{"compound": "Na3TeF", "space_group": "Pm-3m", "system": "temperature: 900, carriers: holes, doping: 19", "method": "strained cells' stresses (r2SCAN+rVV10)", "longitudinal modulus, as AMSET was given it [GPa]": 68}
{"compound": "SnIrTe", "space_group": "P2_1/c", "method": "r2SCAN+rVV10", "density [g/cm³]": 10.79, "energy above competing phases [meV/atom]": -8, "cohesive energy [eV/atom]": 4.93}
{"compound": "delta-GaSe", "space_group": "P6_3mc", "method": "r2SCAN+D4", "density [g/cm³]": 5.00, "energy above competing phases [meV/atom]": -92, "measured": "GaSe (hexagonal, P63/mmc): density = 5.03 g/cm³"}
{"compound": "CaHfN2", "space_group": "R-3m", "method": "the Bethe-Salpeter equation for an X-ray absorption spectrum (on r2SCAN's bands)", "cross-section at the first peak of the N K edge by the Bethe-Salpeter equation [Mb]": 1.39}